hybrid DFT (HSE06) predicts that tetragonal intermetallic Sc3Ru2Ni [#123] has a N(E) within ~0.2 eV of EF of 0.306 states/eV per atom.